Calculated properties

Within rev-vdW-DF2, SiSiSi* on Ru(10-15) (remark: an adsorbate's atoms are at most weakly bonded to each other; some starts fell apart, so it may be short-lived) is found to have a minimum adsorbate–surface Si–Ru distance of 2.40 Å and a length of the Si–Si bond in the adsorbed state of 2.82 Å.